Calculated properties

With PBEsol, we obtain for PdGe<sub>3</sub> (palladium germanide) (#59) a volume of 17.2 Å³ per atom.